Simulation summary

| compound | case | functional | remark | intrinsic coercive field from the maximum slope of the switching path, forward [MV/cm] | backward-switching intrinsic Ec, from the steepest gradient of the energy–polarization path [MV/cm] |
|---|---|---|---|---|---|
| polar Pca2₁ phase of HfO₂ with 12.5 cat.% Dy and compensating vacancies on 3.12% of O sites | 0 GPa, one Hf₂₈Dy₄O₆₂ quasirandom supercell, spatially uniform +P to −P switching, cross-plane oxygen motion through Pbcm | r2SCAN+rVV10 | this method missed its lab check; real films switch at far lower fields | 21.9 | 30.1 |